[r²SCAN+rVV10] Bi3SbSe3Te3 (P1), substitutional lead on the bismuth site (Pb_{Bi}) (site 1 of 3), sublattice concentration 1/9 (remark: doubtful: it includes the strain energy of another functional's geometry): substitution energy = 0.04 eV
[DFT (LDA)] β-Si3N4, substitutional carbon on the nitrogen site (C_{N}) (site 2 of 2), sublattice concentration 1/16 (remark: doubtful: it includes the strain energy of another functional's geometry): substitution energy = 4.39 eV
[PBE+D3(BJ)] SnMoS4 (P-6m2), substitutional bismuth on the tin site (Bi_{Sn}), (0001)-oriented, in-plane biaxial strain of -2%, 1 of 4 sites doped: substitution energy = 1.50 eV
[rev-vdW-DF2] WMoSeTe3 (P3m1), substitutional antimony on the selenium site (Sb_{Se}), sublattice concentration 1/4 (remark: doubtful): substitution energy = 1.58 eV
[DFT-PBEsol] SiGe7 (P3m1), substitutional indium on the silicon site (In_{Si}), sublattice concentration 1/4: substitution energy = 0.57 eV
[PBE+D3(BJ)] HfNbS4 (P-3m1), V substituting for Nb, 1 in 4: substitution energy = 0.68 eV
[DFT-PBEsol] MgGePb2N4 (I-4), In substituting for Ge, 1 in 4: substitution energy = 0.84 eV
[DFT-PBE] delafossite YCuO2 (R-3m), substitutional zinc on the copper site (Zn_{Cu}), sublattice concentration 1/7 (remark: doubtful: it includes the strain energy of another functional's geometry): substitution energy = 0.88 eV